Simulation summary

HISS gives H interstitial near the polar-face interfaces of SiO2 on 4H-SiC, model 3 (2.4 Å into the amorphous SiO2 from interface 2, the C face, (000-1), of 4H-SiC against SiO2, bonded to 1 O at charge +1, bonded to 1 O at charge -1, Fermi level at the VBM of 4H-SiC, against H2 molecules) (remark: one site in one model; its depth differs with its charge; not checked against measurements) a defect formation energy in charge state +1 of -1.25 eV.
LAK on r2SCAN geometries predicts that a Zn atom (bonded to 4 O at 1.92 to 1.98 Å) in amorphous In-Zn oxide (In:Zn = 1:5) (defect-free, quenched sample 4) (remark: such values missed their lab check; a learned potential made the glass; the sign means little, as η is near 1) has a QCC C_Q for Zn-67 of 20.9 MHz.
DFT (r2SCAN) gives a Ga atom (bonded to 4 O; 2.48 Å from the defect) at interstitial H (charge -1; as a hydroxyl; nearest metals Ga at 2.5 Å, Ga at 2.5 Å, In at 2.6 Å, In at 2.7 Å and In at 2.8 Å) in amorphous 4:1:1 indium-gallium-zinc oxide (remark: such values missed their lab check; a learned potential made the glass; the structure isn't a minimum in HSE06; metals trap two of the electrons, and in HSE06 such forms are almost never as stable as charge +1) a nuclear quadrupole coupling constant C_Q of ⁷¹Ga of 24.1 MHz and an EFG asymmetry parameter η of 0.51.
harmonic transition-state theory on optB88-vdW//rev-vdW-DF2 gives the reaction AlCl3F* → AlCl2F* + Cl* on Al/Ru-terminated RuAl(110) (remark: the same calculation in rev-vdW-DF2 missed its lab check on barriers) a log₁₀ of the forward rate constant k_f (s⁻¹) at 200 °C of 9.6, a log₁₀ of the forward rate constant k_f (s⁻¹) at 300 °C of 10.1, a log₁₀ of the forward rate constant k_f (s⁻¹) at 400 °C of 10.5 and a log10 of the reverse rate coefficient in s⁻¹ per surface site at 300 °C, for unit coverages of the reacting species of 7.3.